formula, case, method, remark, length of the F-Al bond to the substrate [Å], "height along the surface normal, measured from the adsorbate-free slab's topmost heavy atom [Å]"
bare alpha-Al2O3 (0001), "F atom (bonded to Al of the surface) of the adsorbed product of the step MoF6 → MoF5* + F*, adsorption density 0.73 nm⁻²", r²SCAN+rVV10, the product may have lower forms, 1.67, 2.3